Simulation summary

Crystal, Symmetry, Method, Mean spins with what they induce (Cu) [μB]
CuMg2WO6, P21/c, r2SCAN+U, 1